r²SCAN on HSE06 geometries predicts that the (Si_N–V_N) defect complex in β-Si3N4 (charge +1, spin 1/2, on the N site with 3 Si at a mean 1.73 Å and the N site with 3 Si at a mean 1.74 Å, about C1 symmetry, nucleus: N with 3 Si at 1.74 to 1.79 Å, 4.32 Å from the atom with the most spin) has a quadrupolar coupling constant CQ for nitrogen-14 of -2.28 MHz and a site spin magnetisation (Voronoi-cell integration) of 0.043 electrons.